DFT results

With r²SCAN, we obtain for Sr2Au4Ga3Al (P-4m2) a formation enthalpy of -0.66 eV per atom.